{"compound": "(101) face of alpha-cristobalite SiO2 carrying 4.9 hydroxyls per square nanometre as single silanols", "system": "C atom (in C3H10N, which has no bond to the surface; bonded to 3 H and C) of reacted HNEtMe (turned into C3H10N (with H from the slab, with no bond to the surface)), adsorption density 0.61 nm⁻²", "method": "PBEsol ΔSCF on r2SCAN+rVV10 geometries", "remark": "its lab check passed, but had no case like this; other products may be lower", "C 1s core-level binding energy (CLBE, from the surface's pre-adsorption vacuum level, aligned to one measured peak) [eV]": 290.97}
{"compound": "adsorbate-free Mo(110)", "system": "C atom (bonded to 3 H and N; one of 2 alike) of intact adsorbed SiMe3(NMe2), adsorption density 0.89 nm⁻²", "method": "RPBE ΔSCF on r2SCAN+rVV10 geometries", "remark": "its lab check passed, but had no case like this; at best metastable, as a reacted form is lower", "Fermi-referenced C 1s XPS binding energy calibrated to a single measured peak [eV]": 285.81}
{"compound": "adsorbate-free Ru(0001)", "system": "C atom (in C6H5S; bonded to 2 C and S, and to Ru of the surface) of reacted PhSH (split into C6H5S (on Ru) and H (on Ru)), adsorption density 0.99 nm⁻²", "method": "r2SCAN ΔSCF on r2SCAN+rVV10 geometries", "remark": "its lab check passed, but had no case like this; other products may be lower", "Fermi-referenced C 1s XPS binding energy calibrated to a single measured peak [eV]": 284.67}
{"compound": "HfO2 (amorphous, 6.7 surface OH per nm²)", "system": "C atom (bonded to 2 O and C) of intact adsorbed tBuCOOH, adsorption density 0.84 nm⁻²", "method": "HSE06 ΔSCF on r2SCAN+rVV10 geometries", "remark": "its lab check passed, but had no case like this; one small patch, and a learned potential made the glass; at best metastable, as a reacted form is lower; less sure, as electrons probably drifted into a level that the hole pulls down", "C 1s core-level binding energy (CLBE, from the surface's pre-adsorption vacuum level, aligned to one measured peak) [eV]": 293.92}